Calculations on the (010) surface of SmTaON2 in Pmn21 with the study of adsorption in HSE06 (starting from r²SCAN's structures) yield an adsorption energy of CO by HSE06 of -1.08 eV. Calculations on a (100) slab of AgBi₂NbTe₂O₁₀ in P1̄, triclinic (slab: large) with the study of adsorption in HSE06 (starting from r²SCAN's structures) yield an adsorption energy of CO by HSE06 of -0.72 eV. With the study of adsorption in HSE06 (starting from r²SCAN+rVV10's structures), we obtain for a (010) slab of PdSnIrSbS₂ in Pca2₁, orthorhombic (slab: large) an adsorption energy of CO by HSE06 of -1.61 eV. With the study of adsorption in HSE06 (starting from r²SCAN's structures), we obtain for a (010) slab of AgCuSiS₃ in Cc, monoclinic (slab: large) an adsorption energy of CO by HSE06 of -0.33 eV. With the study of adsorption in HSE06 (starting from r²SCAN's structures), we obtain for a (001) slab of YBi₂CuO₄Br₂ in I4̄m2, tetragonal (slab: large) an adsorption energy of CO by HSE06 of -0.84 eV. With the study of adsorption in HSE06 (starting from r²SCAN's structures), we obtain for a (010) slab of SmTiO₂N in Pmn2₁, orthorhombic an adsorption energy of CO by HSE06 of -0.81 eV. With the study of adsorption in HSE06 (starting from r²SCAN's structures), we obtain for a (010) slab of MgFeSi₂N₄ in Pc, monoclinic (slab: large) an adsorption energy of CO by HSE06 of -0.73 eV. Calculations on a (011̄2) slab of Mg₄HfTi₃N₈ in R3̄m, rhombohedral (slab: large) with the study of adsorption in HSE06 (starting from r²SCAN+rVV10's structures) (remark: on one of two sides that nearly tie) yield an adsorption energy of CO by HSE06 of -0.59 eV.